Crystal  Space group  experimental value  Functional  Calculated bandgap [eV]
YRh4B4  P42/nmc  band gap = 0 eV (CeCo4B4 type, a metal, no gap)  r2SCAN meta-GGA  0.00
monoclinic Rb<sub>4</sub>Re<sub>2</sub>O<sub>9</sub>  P2<sub>1</sub>, No. 4  -  r2SCAN0  4.58
monoclinic CuV<sub>2</sub>O<sub>6</sub>  P2<sub>1</sub>/c, No. 14  -  r2SCANh  2.13
monoclinic BaB<sub>6</sub>O<sub>10</sub>  P2<sub>1</sub>, No. 4  -  HSE06 hybrid DFT  8.54